With DFT-LDA, we obtain for ZrMo3Se2Te6 (space group P3m1) a density of electronic states g(E) within roughly 0.4 eV on either side of the Fermi level of 0.308 states/eV per atom.